Simulation summary

Fm-3m LuN(100) on Fd-3m Si(100)
functional: r2SCAN+rVV10
work of separation: 1.40 J/m²
shortest distance across: 1.83 Å
interface dipole: -1.93 eV

tungsten disulfide (0001) with an aluminum fluoride (0001) overlayer
functional: r2SCAN+rVV10 with HSE06 band edges
valence offset (film less substrate): -7.97 eV
conduction offset (film less substrate): 1.27 eV

yttrium scandate (100)/silver gallium sulfide (110) junction
functional: r2SCAN+rVV10
work of separation: 1.18 J/m²
shortest distance across: 1.87 Å
interface dipole: -1.33 eV

dititanium oxide (10-10)/dicalcium silicide (100) junction
functional: r2SCAN+rVV10
shortest distance across: 2.59 Å
interface dipole: 2.07 eV

Si$_{0.8}$Mg$_{0.2}$O$_{1.8}$ in contact with gallium nitride
functional: r2SCAN
remark: a learned potential made the glass
insulator density: 2.25 g/cm³
insulator's optical permittivity: 2.16

BiGeTe3 (P-31m)
functional: optB86b-vdW
volume: 33.7 Å³ per atom

brookite-structured titanium dioxide (110)–gold (111) interface
functional: r2SCAN+rVV10
spacing: 2.34 Å

CuAu$_3$ (110)/CuBSe$_2$ (101) junction
functional: r2SCAN+rVV10
remark: this method failed a lab check: work of separation
work of separation: 1.59 J/m²